Computed values

| crystal | symmetry | case | method | remark | result |
|---|---|---|---|---|---|
| Sn2HfSiO6 | R3 | - | rVV10 | - | mh* (harmonic average over directions) 0.516 m0; Voigt–Reuss–Hill shear modulus 27.89 GPa; isotropic Young's modulus in the Voigt–Reuss–Hill (VRH) scheme 69.67 GPa; C11 181.8 GPa; C12 68.04 GPa |
| trigonal SnZrHf | #157 | Na incorporated on the Hf sublattice, on 1 of 9 sublattice sites | PBEsol | - | ΔE_sub 1.57 eV |
| orthorhombic CoLa4Sb2 | #65 | - | HSE06 | - | vt (polycrystal) 1.451 km/s; elastic Debye temperature θD 157.3 K |
| monoclinic AlWO4 | #12 | Au incorporated on the W sublattice, on 1 of 6 sublattice sites | PBEsol | - | unit-cell edge length a 9.177 Å; cell parameter along the b axis 5.802 Å; c-axis lattice parameter 4.595 Å; average distance from the dopant site to its 6 nearest neighbors 2.240 Å; atomic volume change ΔΩ/Ω0 2.759 % |
| monoclinic In2F3 | #12 | - | PET-MAD-S 1.6 (machine-learned potential) | - | volume per atom 18.0 Å³ per atom |
| trigonal Sn3As2Se6 | #147 | Ag incorporated on the Sn sublattice (6-fold site), on 1 of 9 sublattice sites | HSE06 | - | calculated largest energy gap near the Fermi level 0.907 eV; calculated energy gap between occupied and unoccupied states 0.000 eV |
| MgHfNiZn | F-43m | (110) surface, 4.4 Å film | r2SCAN+rVV10 | doubtful | D(E) averaged from about 0.2 eV below to about 0.2 eV above EF 0.730 states/eV per atom |
| orthorhombic Mg5SSe4 | #71 | Sb incorporated on the S sublattice, on 1 of 7 sublattice sites | r2SCAN | - | calculated largest energy gap near the Fermi level 1.294 eV; calculated energy gap between occupied and unoccupied states 0.540 eV |
| mitrofanovite Pt3Te4 | - | (11-20) surface, film 6.0 angstroms in thickness | r2SCAN | - | D(E) averaged from about 0.2 eV below to about 0.2 eV above EF 0.543 states/eV per atom |
| tetragonal SnPdRh2 | #139 | (100) surface, film 4.1 angstroms in thickness | PBEsol | - | surface energy γ 1.89 J m-2 |
| VB3 | C2/m | (001) surface, 5.5 Å film | r2SCAN+rVV10 | - | calculated band gap Eg 0.00 eV |
| monoclinic Pt4Ta4SiGe3 | #6 | - | HSE06 | - | D(E) averaged from about 0.4 eV below to about 0.4 eV above EF 0.354 states/eV per atom; TaPtSi–TaPtGe mixing energy (Pnma endmembers as reference) -6.506 meV/atom |
| monoclinic InCu2Pt3 | #12 | - | PBEsol | - | D(E) averaged from about 0.4 eV below to about 0.4 eV above EF 0.415 states/eV per atom |
| orthorhombic ScOCl | #59 | two-dimensional structure, 1L | SG4 | - | IP 8.16 eV |
| tetragonal SnTa3 | #123 | Pb incorporated on the Sn sublattice, on 1 of 8 sublattice sites | r2SCAN | - | unit-cell edge length a 4.447 Å; c-axis lattice parameter 3.762 Å; average distance from the dopant site to its 12 nearest neighbors 3.007 Å; atomic volume change ΔΩ/Ω0 0.346 % |
| tetragonal Cu2Sc2Ba3O5S2 | #139 | neutral O vacancy (site 1 of 2), 28-atom host supercell | r2SCAN | - | mean radial displacement of the defect's first coordination shell (positive outward) -0.039 Å; largest host-atom relaxation distance 0.045 Å |
| orthorhombic Ba3SiCl2 | #71 | - | PET-OMAD-S+D3(BJ) (machine-learned potential) | - | Voigt–Reuss–Hill shear modulus 14.53 GPa; isotropic Young's modulus in the Voigt–Reuss–Hill (VRH) scheme 36.48 GPa; Poisson's ratio (Voigt–Reuss–Hill average) 0.255; aggregate compressional wave velocity VP 3.186 km/s; vt (polycrystal) 1.827 km/s; elastic Debye temperature θD 189.4 K |
| tetragonal Ga4GeSb2Te | #121 | (100) surface, film 12.1 angstroms in thickness | HSE06 | - | calculated min. direct gap 0.882 eV |
| MgZr3Pt2PdAl2 | Amm2 | (010) surface, 18.6 Å film | r2SCAN | - | nearest-neighbor distance averaged over all atoms 2.674 Å; film thickness t from the outermost nuclear positions 17.08 Å; closest atom–atom distance 2.539 Å |
| NbMo3 | R-3m | (0001) surface, 3.7 Å film | PBEsol | - | D(E) averaged from about 0.2 eV below to about 0.2 eV above EF 0.976 states/eV per atom |
| tetragonal NiHfGe2 | #129 | (100) surface, film 5.7 angstroms in thickness | SOGGA | - | work function Φ 4.43 eV |
| Ta2CuAl5 | P4/mmm | neutral Ta vacancy (next to 12 Al), 32-atom cell, from the pure elements | GAM | - | energy of formation 3.19 eV |
| AgInHfS4 | Imma | Pb substituting for In, 1 in 4 | PBEsol | - | ΔE_sub 1.00 eV |
| orthorhombic Ga3NiIr4Y2 | #21 | Rh incorporated on the Ir sublattice (site 1 of 3), on 1 of 12 sublattice sites | PBEsol | - | unit-cell edge length a 5.636 Å; cell parameter along the b axis 5.646 Å; c-axis lattice parameter 10.72 Å; average distance from the dopant site to its 4 nearest neighbors 2.455 Å; atomic volume change ΔΩ/Ω0 -0.046 % |